DFT results

OH-terminated amorphous HfO2 (6.7 OH nm⁻²), reaction O-H* + ZrCl4 → O-ZrCl3* + HCl at a full inhibitor layer of (dimethylamino)trimethylsilane (bound by SiMe3(NMe2) + H* → SiC3H9* + C2H7N; 2.5 per nm²), 1.19 nm² of surface per supercell / r²SCAN+rVV10 (remark: one patch of a glass that a learned potential made) / Bader net atomic charge of the reacting H at the saddle point: 0.42 e / Bader net atomic charge of the reacting Zr at the saddle point: 2.52 e / Bader net atomic charge of the reacting Cl at the saddle point: -0.45 e